First-principles data

At the HISS level, Sc$_{4}$AsTeSe$_{3}$ (P1, #1) (Cm-ordered) shows a calculated band-gap energy of 0.00 eV.

According to GAM, Sr$_{2}$AlNbO$_{6}$ (P4/mmm, #123) (P4/mmm chemical order, 33% hetero-pairs) has a calculated band-gap energy of 0.50 eV.

According to mBEEF, ordered CdS$_{0.25}$Se$_{0.5}$Te$_{0.25}$ (P-4m2, #115) (-0.5% uniaxial strain parallel to [001]) has a calculated band-gap energy of 1.10 eV.

According to OFR2, CrPt$_{6}$Ga (P4/mmm, #123) has a calculated band-gap energy of 0.00 eV.

At the AM05 level, Cr$_{3}$Ni (Pm-3n, #223) (biaxially strained by +1% in the (001) plane) shows a calculated band-gap energy of 0.00 eV.

According to HSE06, ScNi$_{2}$Cd (Fm-3m, #225) has a calculated band-gap energy of 0.00 eV.

According to PBEsol+DMFT, VSn2S2Te2Se2 (C2/m) has a calculated band-gap energy of 0.00 eV.

At the HSE06@PBE level, ordered Ba$_{0.5}$Sr$_{0.5}$O (P-6m2, #187) shows a calculated band-gap energy of 4.29 eV.

According to PBEsol+DMFT, Ti$_{2}$ZnN (R-3m, #166) (+0.8% uniaxial strain parallel to [1-100]) has a calculated band-gap energy of 0.00 eV.

According to r2SCAN, BaSrMgGa2Sb4 (Cm) (on the lattice of BaSrMgGa2As4) has a calculated band-gap energy of 0.00 eV.

According to HSE06, ScO$_{2}$ (Fm-3m, #225) has a calculated band-gap energy of 0.00 eV.

At the HSE06 level, MoAlO$_{2}$ (R-3m, #166) (at 12 GPa) shows a calculated band-gap energy of 0.00 eV.

According to GW (G₀W₀@PBE), CsH (Fm-3m, #225) (lattice parameters set to RbH values) has a calculated band-gap energy of 3.83 eV.

According to r2SCAN, WMoC (Pca2$_{1}$, #29) (+1.6% strain along [001], no Poisson relaxation) has a calculated band-gap energy of 0.00 eV.

At the EV93 level, ordered In$_{0.5}$Al$_{0.5}$Cl$_{3}$ (C2, #5) (+0.5% uniaxial strain parallel to [100]) shows a calculated band-gap energy of 4.35 eV.

At the evGW0@PBEsol level, Li$_{8}$WSe$_{3}$O$_{16}$ (P2, #3) shows a calculated band-gap energy of 5.47 eV.